rev-vdW-DF2 gives the reaction BH3* + Cl* → BH2* + HCl* on the Ru(0001) surface (remark: this method missed its lab check; no saddle, and the path may rise further) an energy of the highest point on the proposed path relative to the reactants adsorbed separately of 2.18 eV.